Computed values

Formula; Space group; Theory; me* [m₀]
Rb2LiVO4; Cmc21; DFT (r2SCAN); 9.30